Relaxed structures from a DFT study of interstitial O near the interface of HfO2/SiO2 on Si(110)

They can include metastable forms and reference structures, such as a clean host or a free molecule. Learned potentials proposed many of the starting structures, and made any amorphous part.

A periodic cell (H8Hf68O261Si244, charge -2), relaxed in HSE06:
581
Lattice="10.8885 11.549 0 -10.8885 11.549 0 -0.6497 0.8591 35.8661" pbc="T T T"
Si 2.365 5.868 0.137
Si 2.521 9.836 0.2
Si 2.385 17.401 0.19
Si -2.903 6.025 0.26
Si 1.127 7.912 0.309
Si -4.214 7.996 0.281
Si 6.722 7.97 0.27
Si -8.352 9.861 0.26
Si 7.899 10.041 0.342
Si 6.754 15.516 0.348
Si -2.866 17.537 0.35
Si 1.157 19.455 0.321
Si -3.021 10.06 0.36
Si -4.149 15.529 0.413
Si 1.095 3.945 0.527
Si 6.494 11.932 0.534
Si -4.423 11.953 0.538
Si 8.102 13.601 0.507
Si -8.308 13.696 0.464
Si 2.578 13.683 0.484
Si -9.659 11.779 0.56
Si 1.234 11.766 0.565
Si -2.813 13.616 0.576
Si 1.097 15.488 0.561
Si 3.895 5.975 2.067
Si 3.91 17.514 2.096
Si -5.611 7.917 2.202
Si 5.294 7.908 2.179
Si -7.032 9.804 2.249
Si 3.869 9.798 2.191
Si -1.573 5.983 2.253
Si -0.195 7.921 2.28
Si -1.58 9.863 2.279
Si -5.574 15.63 2.305
Si 5.344 15.621 2.275
Si -1.557 17.534 2.328
Si -0.173 19.471 2.296
Si -1.563 21.41 2.274
Si -1.454 2.102 2.411
Si -0.204 4.066 2.436
Si -5.741 11.762 2.413
Si 5.167 11.752 2.403
Si -6.985 13.734 2.39
Si 3.925 13.729 2.387
Si -0.122 0.177 2.46
Si -0.12 11.714 2.466
Si -1.453 13.644 2.451
Si -0.204 15.607 2.469
Si 2.574 5.998 4.107
Si 2.578 17.539 4.125
Si -2.897 6.001 4.195
Si -4.288 7.899 4.167
Si 1.169 7.9 4.197
Si 6.601 7.901 4.163
Si -8.34 9.801 4.224
Si -2.913 9.817 4.219
Si 2.559 9.796 4.182
Si 7.984 9.813 4.211
Si -4.27 11.74 4.248
Si 6.628 11.737 4.239
Si 7.975 13.672 4.248
Si -4.247 15.626 4.243
Si 6.648 15.624 4.224
Si -2.9 17.551 4.24
Si 1.176 19.445 4.223
Si 1.189 4.101 4.301
Si -9.661 11.74 4.327
Si 1.239 11.734 4.321
Si -8.37 13.715 4.278
Si -2.921 13.671 4.276
Si 2.533 13.708 4.276
Si 1.197 15.639 4.322
Si -1.547 5.995 6.125
Si 3.902 5.987 6.088
Si -5.623 7.896 6.101
Si -0.166 7.901 6.136
Si 5.269 7.899 6.099
Si -6.968 9.819 6.144
Si -1.547 9.817 6.15
Si 3.923 9.819 6.116
Si 5.27 11.752 6.144
Si -5.619 15.616 6.145
Si 5.275 15.615 6.131
Si 3.901 17.531 6.1
Si -1.546 21.364 6.149
Si -1.537 2.137 6.173
Si -0.182 4.076 6.211
Si -0.182 11.746 6.172
Si 10.702 11.748 6.182
Si -5.625 11.754 6.157
Si -6.971 13.69 6.161
Si -1.54 13.68 6.194
Si 3.924 13.689 6.161
Si -0.182 15.618 6.23
Si -1.544 17.54 6.159
Si -0.166 19.448 6.158
Si -2.916 5.991 8.031
Si -4.296 7.898 8.029
Si 1.217 7.912 8.039
Si 6.598 7.898 8.032
Si 1.212 11.751 8.04
Si 1.202 4.057 8.124
Si 2.569 5.974 8.061
Si -8.322 9.831 8.08
Si -2.929 9.817 8.071
Si 2.57 9.831 8.053
Si 7.966 9.817 8.072
Si -9.682 11.75 8.057
Si -4.275 11.758 8.077
Si 6.621 11.759 8.059
Si -8.329 13.683 8.078
Si -2.904 13.682 8.123
Si 2.561 13.686 8.078
Si 7.991 13.685 8.103
Si -4.267 15.604 8.069
Si 1.192 15.602 8.148
Si 6.624 15.606 8.056
Si -2.916 17.538 8.055
Si 2.556 17.521 8.065
Si 1.212 19.461 8.065
Si -1.473 6 9.877
Si -5.666 7.896 9.945
Si -0.15 7.929 9.936
Si -0.199 11.736 9.884
Si -1.486 17.552 9.908
Si -0.19 23.282 9.918
Si -1.491 2.13 10.013
Si -0.163 4.076 10.049
Si 3.906 5.94 10.031
Si 5.237 7.899 9.951
Si -1.55 9.828 9.981
Si 3.895 9.835 10.019
Si -5.639 11.756 9.993
Si 5.254 11.756 9.966
Si -7.013 13.688 10.027
Si -1.503 13.672 10.035
Si 3.876 13.691 10.028
Si -5.599 15.578 10.005
Si 5.276 15.594 9.985
Si 3.887 17.493 10.026
Si -0.151 19.473 9.972
Si -1.546 21.374 9.987
Si -7.005 9.836 10.05
Si -0.18 15.623 10.078
Si -4.178 7.879 11.737
Si -2.796 6.012 11.763
Si 1.239 7.879 11.827
Si 6.697 7.898 11.774
Si -9.779 11.742 11.829
Si 1.105 11.733 11.777
Si 6.662 11.766 11.829
Si -4.046 15.569 11.791
Si 6.825 15.607 11.765
Si -2.829 17.551 11.781
Si -2.87 9.83 11.945
Si -4.248 11.767 11.876
Si 8.045 13.639 11.936
Si -8.524 13.722 11.862
Si 2.346 13.724 11.856
Si 1.221 19.411 11.884
Si 2.538 5.951 11.985
Si -8.389 9.837 12.002
Si 8.051 9.832 11.964
Si 2.513 9.851 11.961
Si -2.8 13.6 12.003
Si 2.53 17.491 11.989
Si 1.021 4.076 12.1
Si 1.007 15.625 12.132
Si -5.521 15.662 13.515
Si 5.363 15.665 13.504
Si -5.462 7.986 13.644
Si -5.758 11.972 13.645
Si 5.143 12.001 13.569
Si -7.051 13.901 13.607
Si 3.83 13.91 13.585
Si -0.064 7.81 13.732
Si 5.388 8.027 13.678
Si -6.764 9.877 13.738
Si 4.099 9.94 13.733
Si -0.155 11.697 13.729
Si -0.21 23.38 13.748
Si -1.604 6.029 13.765
Si 4.073 6.022 13.8
Si -1.656 17.535 13.785
Si 4.071 17.566 13.789
Si -0.098 19.292 13.793
Si -1.422 9.678 13.857
Si -1.356 21.267 13.886
Si -1.781 1.967 14.067
Si -0.479 4.014 14.082
Si -1.684 13.432 14.142
Si -0.48 15.539 14.15
O 1.184 11.806 14.722
H 5.867 12.25 14.814
H -2.589 6.229 14.862
O -4.466 8.321 14.895
O 6.385 8.373 14.931
H -5.019 12.207 14.886
O -9.912 12.289 14.85
H -2.648 17.749 14.874
O 0.935 7.861 15.062
O -7.588 14.361 15.122
O 3.303 14.351 15.111
O -5.242 15.522 15.174
O 5.64 15.517 15.164
O 0.819 19.128 15.187
O 3.53 5.494 15.291
O -2.118 9.287 15.302
O -6.934 9.49 15.344
O 3.525 17.038 15.279
O -2.121 20.912 15.303
O 3.9 9.771 15.363
O -2.63 12.993 15.435
O 8.191 13.094 15.392
O 0.244 4.269 15.556
O 0.215 15.79 15.641
Si -6.757 15.598 15.847
Si 4.126 15.595 15.839
Si 7.275 9.274 15.934
O 0.663 21.587 15.866
Si -3.608 9.189 15.956
O -4.005 10.761 16.119
O 6.854 10.839 16.064
Si -9.6 11.488 16.202
Si 1.211 11.49 16.299
Si 0.981 8.56 16.514
O 0.424 10.084 16.453
Si 0.971 20.116 16.45
O -8.058 11.33 16.623
Si 7.594 12.18 16.628
Si -3.211 12.076 16.684
Si -7.403 9.857 16.83
Si 3.463 9.919 16.891
O 2.672 11.331 16.947
Si -0.14 4.358 17.117
O 2.475 8.649 17.127
O 0.494 12.675 17.059
Si -0.147 16.084 17.183
O 2.415 20.218 17.166
O -3.764 8.43 17.346
O -1.497 16.975 17.332
O -1.541 5.147 17.352
O 7.157 8.56 17.351
O -6.798 15.459 17.423
O 4.072 15.484 17.419
O 0.064 7.76 17.534
O -10.31 12.062 17.5
O 6.497 12.981 17.526
O -2.019 11.574 17.642
O 8.763 11.707 17.637
O -4.27 12.912 17.599
O -0.105 19.842 17.594
O -0.346 2.874 17.702
O 1.039 16.879 17.938
O 1.003 5.073 17.987
O -0.458 14.747 18.022
O -6.39 9.94 18.072
O 4.537 9.943 18.094
Si 0.485 13.513 18.421
Si 0.541 1.789 18.47
O -3.824 17.543 18.61
Si -2.26 5.681 18.678
O -3.844 5.863 18.664
Si -2.238 17.403 18.685
O -1.862 7.27 19.019
O -8.901 13.808 19.02
O 1.94 13.935 18.994
Si -0.339 7.896 19.087
Si 6.515 13.383 19.109
O -1.868 18.976 19.102
Hf -3.955 7.938 19.246
Si -4.261 13.355 19.172
Hf -4.04 19.577 19.204
Si -0.389 19.686 19.158
O 7.318 14.738 19.313
O -3.551 14.777 19.318
Hf -7.154 15.24 19.357
Hf 3.651 15.325 19.351
Hf -1.608 11.008 19.495
Hf 9.145 11.226 19.511
Si 1.266 17.208 19.536
Si 1.195 5.384 19.588
O 4.742 7.908 19.626
O -0.368 9.385 19.649
O -6.024 8.009 19.741
Si 4.243 9.495 19.652
Si -6.572 9.583 19.666
O -0.069 12.61 19.676
O 5.012 13.647 19.742
O 2.851 17.183 19.742
O -0.159 1.17 19.818
O 2.775 5.444 19.793
O -3.093 9.647 19.783
O -5.779 13.59 19.804
O 0.664 18.692 19.844
O 0.556 6.848 19.925
O 7.79 9.687 19.871
O -3.42 12.242 20.042
O 7.268 12.2 19.977
O -0.476 21.084 19.963
O -1.896 4.978 20.087
O 2.775 9.874 20.134
O -1.904 16.647 20.07
O -8.058 9.852 20.196
O -5.842 16.436 20.418
O 0.503 4.235 20.486
O 0.557 16.12 20.471
O 5.007 16.367 20.541
O -5.53 10.33 20.623
Hf -3.898 4.573 20.724
O 5.341 10.063 20.688
Hf -3.883 16.172 20.681
O -4.162 18.365 20.987
O -4.157 6.729 21.058
Hf 1.655 13.03 21.072
Hf -9.26 13.096 21.14
O -7.809 14.516 21.148
O 3.014 14.55 21.121
Hf 4.515 6.694 21.425
O 9.056 11.32 21.549
Hf 4.592 18.251 21.468
Hf 6.96 10.79 21.614
Hf -3.863 10.87 21.612
O -1.688 11.034 21.556
O 3.234 12.057 21.775
Hf -0.824 4.786 21.947
O -7.709 12.072 21.856
Hf -0.768 16.498 21.947
O 3.062 7.986 21.968
O -10.133 11.238 22.017
O 0.801 11.307 22.031
Hf 4.614 13.689 21.953
O -4.519 14.711 22.045
O -1.379 7.216 22.088
Hf 2.426 10.03 22.134
Hf -6.253 13.643 22.052
O 6.418 14.59 22.055
O -1.298 18.929 22.087
O 3.219 19.595 22.114
Hf -8.328 10.064 22.189
Hf -0.834 21.004 22.221
O -3.23 9.141 22.405
O -2.888 4.967 22.51
O -2.874 16.653 22.508
Hf -1.105 9.284 22.637
O 5.674 12.024 22.576
O -3.002 20.77 22.581
O -5.237 11.979 22.681
O -1.397 2.958 22.798
O 3.472 5.598 22.78
O 1.046 13.75 22.795
O -1.296 14.738 22.822
O 3.47 17.191 22.829
Hf -3.151 18.721 22.819
O 1.063 2.196 22.9
O 0.662 5.53 22.887
O 1.007 20.364 22.935
Hf -3.098 7.02 23.032
O 0.9 8.783 22.971
O 0.656 17.216 23.004
O 5.63 7.454 23.075
O -5.216 7.301 23.203
Hf -0.749 12.499 23.175
Hf -0.707 0.927 23.269
O -2.717 12.725 23.271
Hf 1.818 6.992 23.411
Hf 1.899 18.605 23.514
O 3.746 10.02 23.725
O 3.773 14.475 23.702
Hf -3.24 14.615 23.667
O -6.973 10.031 23.807
O -7.087 14.471 23.762
Hf 7.598 14.491 23.785
O 8.264 12.533 23.899
O -1.045 22.055 23.872
O -1.09 10.679 24.069
O -2.012 8.357 24.425
O 6.279 10.166 24.526
Hf 4.907 11.686 24.492
O 6.022 16.13 24.527
O -4.914 16.284 24.479
Hf 4.069 16.372 24.532
Hf -5.909 8.496 24.649
Hf 4.89 8.531 24.614
Hf -6.883 16.436 24.562
Hf -5.748 11.662 24.659
Hf 1.873 13.911 24.699
O -2.388 6.001 24.779
O 3.365 7.138 24.786
O -4.439 10.078 24.766
O -4.702 13.413 24.816
O 6.035 13.379 24.79
Hf -8.896 13.841 24.785
O -2.515 18.314 24.754
O 3.425 18.696 24.941
O -10.611 12.652 25.031
O 0.088 12.9 24.986
O 3.058 12.357 25.177
O 2.12 4.257 25.326
O 0.697 6.708 25.273
Hf 8.3 10.57 25.347
O -7.608 12.33 25.3
O 2.128 15.879 25.258
O 0.751 18.421 25.403
Hf -2.453 10.115 25.645
O -2.91 15.135 25.642
O -2.968 3.322 25.763
O -4.887 7.028 26.028
Hf -1.098 7.195 25.954
Hf -3.733 17.055 26.013
O -5.03 18.678 25.983
O -1.176 20.784 25.983
Hf -3.705 5.277 26.139
Hf -1.049 18.918 26.136
O -2.043 11.89 26.363
O -0.721 9.12 26.491
O 4.521 9.287 26.54
O 5.142 11.783 26.544
O 8.961 11.986 26.472
O -6.271 9.205 26.627
O 3.862 5.484 26.678
O -5.507 11.787 26.732
Hf -4.375 13.959 26.741
O 3.982 16.909 26.663
Hf 6.404 13.719 26.75
Hf 1.804 17.237 26.805
Hf 1.681 5.731 26.879
O -9.218 13.532 26.903
O 1.583 13.645 26.852
O 7.341 9.883 26.979
Hf -0.177 12.149 26.981
Hf -10.927 12.002 27.054
O 1.618 10.878 27.236
O 4.382 14.047 27.237
O -6.423 14.123 27.242
O -3.406 9.602 27.316
Hf 3.153 12.311 27.337
O -2.292 17.747 27.339
O -2.293 6.162 27.357
Hf -6.353 7.293 27.441
Hf 4.421 7.425 27.431
O -9.072 10.791 27.401
Hf -7.543 12.335 27.437
O -4.653 15.895 27.398
O 0.126 4.501 27.537
O 2.431 7.664 27.489
O 6.295 15.601 27.555
O 0.162 16.293 27.557
O 2.517 19.059 27.648
O 0.072 7.049 27.848
Hf 5.742 10.31 27.88
Hf 0.863 9.043 27.996
Hf -5.101 10.163 27.989
O -0.099 19.01 28.018
Hf 1.212 20.569 28.311
O 6.74 12.618 28.41
O -0.52 13.438 28.372
Hf 4.412 15.682 28.423
Hf -6.488 15.805 28.399
O -0.363 1.674 28.499
O 2.446 4.573 28.497
O -0.515 10.644 28.54
O -3.955 13.307 28.529
O 2.472 16.099 28.465
O -0.429 21.953 28.54
Hf 1.064 3.008 28.663
Hf 1.016 14.619 28.661
Hf -1.083 5.596 28.93
O 5.347 8.594 28.882
O 4.153 11.392 28.945
O -5.589 8.479 28.989
Hf -1.122 17.254 28.971
O 4.993 17.561 29.002
O -6.015 17.695 29.026
O -6.522 11.427 29.076
O -8.205 13.363 29.272
O 2.542 13.356 29.254
O -2.64 4.595 29.707
O -2.903 11.322 29.715
O -2.618 16.156 29.698
O 1.467 8.903 29.893
Si -1.419 10.682 29.865
O 8.143 11.149 29.855
Si 7.269 12.502 29.941
Si -1.231 22.165 29.939
Si -3.555 12.781 29.982
O 0.197 4.261 30.132
O 0.206 15.912 30.131
O 1.86 20.515 30.113
O -1.722 9.171 30.244
O 4.66 14.75 30.317
O -6.225 14.928 30.324
Hf 4.028 12.616 30.516
O 8.208 13.686 30.469
O -1.139 6.74 30.563
Hf -5.502 7.165 30.633
Hf 5.308 7.344 30.583
Hf -6.769 12.729 30.606
O -1.37 20.735 30.6
O -2.504 13.765 30.689
O -1.263 18.27 30.664
O 5.961 12.312 30.858
O -4.845 12.583 30.922
O -3.703 19.341 30.934
O -0.315 23.097 30.881
Si -2.755 3.666 31
O -3.648 7.507 31.046
O -0.563 11.474 30.976
Si -2.087 7.893 31.135
Si -2.699 15.327 31.069
O 3.789 8.42 31.175
Si -2.132 19.482 31.244
Si 2.187 8.509 31.286
O -6.829 8.325 31.476
Si 2.471 20.029 31.538
Si 0.04 3.866 31.703
O 0.39 13.879 31.658
Si 0.052 15.469 31.695
Si 5.179 15.523 31.696
Si -5.682 15.685 31.699
O 4.823 17.069 31.669
O -5.994 17.245 31.703
O 0.508 2.315 31.766
O 1.661 7.072 31.853
O 6.774 15.37 31.854
O -4.088 15.503 31.864
O 1.802 18.609 31.942
O -1.533 3.959 32.054
O 3.224 11.769 32.092
O -1.491 15.691 32.111
O -7.567 11.826 32.175
Si -11.035 12.444 32.188
Si -0.272 12.483 32.173
O 1.829 9.553 32.475
O 1.037 4.693 32.666
O -1.844 8.353 32.677
O -8.806 9.521 32.7
O 1.112 16.214 32.665
O 4.415 14.635 32.838
O -6.444 14.761 32.833
O -2.056 19.746 32.845
O 9.312 12.632 32.93
O -1.64 12.729 32.99
Si 1.224 6.237 33.141
Si 2.195 10.999 33.066
Si -8.552 11.036 33.177
O -9.997 11.754 33.202
O 0.819 11.835 33.163
Si 1.297 17.743 33.19
O -0.23 6.623 33.716
O -0.167 18.169 33.69
Si -1.348 7.715 34.047
Si -1.332 19.169 34.132
O 2.23 6.459 34.426
Si -6.526 14.67 34.45
Si 8.955 12.699 34.495
Si 4.343 14.606 34.455
O 2.273 17.949 34.494
O 2.688 10.818 34.625
Si -1.964 12.742 34.552
O -8.094 10.935 34.748
O -2.554 6.966 34.826
H 5.181 8.784 34.94
O 8.166 11.335 34.9
O -2.747 11.366 34.929
O 8.126 14.036 34.908
O -8.068 14.654 34.939
H -5.765 8.832 34.958
O -0.682 8.853 34.992
O 5.016 13.239 35.026
O -5.849 13.298 35.01
O -2.781 14.078 34.979
O 2.805 14.625 34.951
O -5.78 16.008 35.001
O 5.106 15.952 34.964
O -2.41 18.344 35.008
O -0.659 20.36 35.01
O -0.539 1.268 35.263
H -0.517 4.607 35.275
O -0.559 12.834 35.3
H -0.496 16.165 35.291
